Simulation summary

[HSE06 on r2SCAN geometries] amorphous InGaZnO4 of low density (4.75 g/cm³), O atom (bonded to 1 In and 2 Ga; 3.72 Å from the defect) at an O vacancy (charge +2; the missing O was bonded to 1 In, 1 Ga and 1 Zn; nearest metals Zn at 2.3 Å, In at 3.3 Å, Ga at 3.3 Å and In at 3.6 Å) (remark: such values missed their lab check; a learned potential made the glass): ¹⁷O quadrupole coupling constant (C_Q) = 5.64 MHz